Computed values

L11 PtCo, compare: mixture by RPBE against the same mixture relaxed again → ΔE$_{RPBE}$ vs. competing-phase mixture 63 meV/atom